First-principles data

compound  space group  functional  remark  highest Γ-point phonon frequency [cm⁻¹]
monoclinic NbPtGe  P21/m  DFT-PBEsol  without LO-TO splitting  277
tetragonal MgMnSi  P4/nmm  DFT-PBEsol  without LO-TO splitting  381
orthorhombic HfZr3N2  Amm2  DFT-PBEsol  without LO-TO splitting  559
AuAgSn2  P21/m  DFT-PBEsol  without LO-TO splitting  139
rhombohedral Mg4Pd3Au  R-3m  PET-OMAD-S (machine-learned potential)  without LO-TO splitting  287
stannite Cu2HgGeTe4  I-42m  SevenNet-l3i5 (machine-learned potential)  without LO-TO splitting  210
tetragonal V2Fe3Al  P4/mmm  DFT (r2SCAN)  without LO-TO splitting  400
trigonal Ru2CoNi3  P3m1  DFT-PBEsol  without LO-TO splitting  295
monoclinic Co3Pt4Ni2  C2/m  DFT-PBEsol  without LO-TO splitting  244
tetragonal Hf4NbZn5  P4/mmm  DFT-PBEsol  without LO-TO splitting  216
orthorhombic FeCo5Al6  Cmmm  EAM (force field)  without LO-TO splitting  336
hexagonal Ca2Mg3Zn  P63/mmc  DFT-PBEsol  without LO-TO splitting  295
hexagonal FeCo7  P-6m2  DFT-PBEsol  without LO-TO splitting  296
monoclinic Pb3SnSe2Te2  Cm  PET-OMat-S (machine-learned potential)  without LO-TO splitting  123
tetragonal Rb5Cl4I  I4/mmm  PET-OMat-S (machine-learned potential)  without LO-TO splitting  146
rhombohedral BiInF6  R-3  PET-MAD-S 1.6 (machine-learned potential)  doubtful: it relaxed to a cell whose proportions differ from the given one's by over 8%; without LO-TO splitting  539
MgSc2Ge2  P4/mbm  PET-OMat-S (machine-learned potential)  without LO-TO splitting  287
tetragonal ZrVSb  I4/mmm  DFT-PBEsol  without LO-TO splitting  293
trigonal CoAg2Cu3  P-3m1  PET-OMat-S (machine-learned potential)  without LO-TO splitting  251
tetragonal MnFe2Ni3  P4/nmm  DFT-PBEsol  without LO-TO splitting  309
monoclinic TiV5  C2/m  MEAM (force field)  without LO-TO splitting  357
monoclinic Nb5V  C2/m  PET-MAD-S 1.6 (machine-learned potential)  without LO-TO splitting  214
orthorhombic CoNi2  Immm  DFT-PBEsol  without LO-TO splitting  279
rhombohedral Y2Hf2Ir3  R-3m  DFT-PBEsol  without LO-TO splitting  192
orthorhombic Au3In3Sn2  Pmm2  DFT-PBEsol  without LO-TO splitting  118
rhombohedral ZnHfN2  R-3m  DFT-PBEsol  without LO-TO splitting  812
Sc2Ge2Se5  Cm  DFT-PBEsol  without LO-TO splitting  251
NbRh5In4  P4/mmm  DFT-PBEsol  without LO-TO splitting  211
monoclinic ZnBi2O4  C2/m  DFT-PBEsol  without LO-TO splitting  500
monoclinic In2Ga2S3Se  Cm  PET-MAD-S 1.6+D3(BJ) (machine-learned potential)  without LO-TO splitting  339
La3Y2Au3  Immm  PET-OMAD-S (machine-learned potential)  without LO-TO splitting  163
Ca6Zn5Ga  Cmmm  DFT-PBEsol  without LO-TO splitting  192